Within DFT (PBEsol), calcium zirconium trioxide in R3c, rhombohedral is found to have a bulk modulus of 154 GPa. In experiments on CaZrO3 (GdFeO3-type perovskite, Pnma), the bulk modulus is 154 GPa (isothermal, from high-pressure compression).
Cu2In2Pt2TiZr in P-4m2, tetragonal was studied in hybrid DFT (HSE06), where its bulk modulus equals 156 GPa.
Within DFT (r2SCAN), MoRuVW in F-43m, cubic is found to have a bulk modulus of 282 GPa.
Within hybrid DFT (HSE06), Ga3InPd4Sn4 in P-43m, cubic is found to have a bulk modulus of 93 GPa.
Within SevenNet-0 (machine-learned potential), Y3GaN in Pm-3m is found to have a bulk modulus of 85 GPa.
Mo4NbTi in Cmm2, orthorhombic was studied in DFT (PBEsol), where its bulk modulus equals 230 GPa.
Within DFT (PBEsol), PbS8Sn3 in R-3, rhombohedral is found to have a bulk modulus of 44 GPa.
CoGeMnTi in F-43m, cubic was studied in DFT (PBEsol), where its bulk modulus equals 224 GPa.
Within PET-OMat-S (machine-learned potential), In4Al3As2Bi5 in R3m is found to have a bulk modulus of 37 GPa.
GeLaNi4 in Cmmm, orthorhombic was studied in PET-OMat-S (machine-learned potential), where its bulk modulus equals 128 GPa.
Ag2LiRhH6 in P-3m1 was studied in DFT (PBEsol), where its bulk modulus equals 42 GPa.
Cd2Mg2STe3 in Amm2 was studied in PET-MAD-S 1.6 (machine-learned potential), where its bulk modulus equals 41 GPa.
Within rVV10, Sn3MgO4 in Amm2 is found to have a bulk modulus of 34 GPa.
Within GAM, CdHg2SSeTe in P21, monoclinic is found to have a bulk modulus of 34 GPa.
CdMg2Se4Zn in Cm, monoclinic was studied in hybrid DFT (HSE06), where its bulk modulus equals 52 GPa.
Within HISS, GePV in P4/nmm, tetragonal is found to have a bulk modulus of 180 GPa.